With BEEF-vdW, we obtain for Zn3HgSe4 (zinc mercury selenide) (#215) a ΔE_mix vs. F-43m ZnSe and F-43m HgSe of 17.25 meV per atom.
Calculations on ZnHgSe2 (zinc mercury selenide) (#115) with DFT (LDA) yield a ΔE_mix vs. F-43m ZnSe and F-43m HgSe of 16.98 meV per atom.